compound, space group, system, theory, remark, result
NaHf2N3, P-3m1, "+1% biaxial strain in the (0001) plane, other dimensions held", vdW-DF3-opt2, without LO-TO splitting, highest optical phonon frequency at Γ 621 1/cm
Ti3C2Ga, P63/mmc, -, PET-OMAD-S (machine-learned potential), without LO-TO splitting, highest optical phonon frequency at Γ 666 1/cm
BaMgO₂, #129, -, PBEsol, without LO-TO splitting, highest optical phonon frequency at Γ 546 1/cm
TlCuHfSe₃, #63, -, PBEsol, -, bulk modulus B 44 GPa